{"formula": "Al(111) (clean surface)", "case": "surface Al atom (bonded to 9 Al, and to In of the adsorbate; 0.1 Å above the adsorbate-free surface's top heavy atom; one of 2 alike) beside reacted InMe3 (split into C2H6In (on Al) and CH3 (on Al)), adsorbed at a surface density of 0.91 × 10¹⁴ per cm²", "xc": "r²SCAN+rVV10", "remark": "other products may be lower", "minimum Al–Al bond length [Å]": 2.79, "longest Al–Al bond length [Å]": 2.92, "Al–In bond length to the adsorbate [Å]": 2.87}